First-principles data

1. IrPtO4 (P-3m1), Cl substituting for O (next to 3 Pt), under -1.6% of biaxial strain in the (0001) plane, 25% Cl: r2SCAN density of states within about 0.4 eV of the Fermi energy 0.862 states/eV per atom
2. VAs (P6₃/mmc, No. 194): WC density of states within about 0.4 eV of the Fermi energy 0.724 states/eV per atom
3. CoAl (P2₁3, No. 198), Si at the Al position (Si_Al), with 25% silicon: LDA density of states within about 0.4 eV of the Fermi energy 0.860 states/eV per atom
4. CoNiGe2 (Pmn21), (100) surface, 6.8 Å film: BLYP density of states within about 0.4 eV of the Fermi energy 0.729 states/eV per atom